Simulation summary

Task: estimate the DFT-LDA result for V substituting for Ti in TiMoTe4 in P-6m2 (25% V).
Answer: DOS within ~0.4 eV of EF 0.457 states/eV per atom, spin polarisation of the electronic states near the Fermi level 14.64 %, net spin magnetisation per cell 1.421 μ_B and highest spin moment of any atom 0.958 μ_B